First-principles data

formula	space group	theory	atomic volume [Å³/atom]
Ge9Te	Cmc21	rev-vdW-DF2	25.2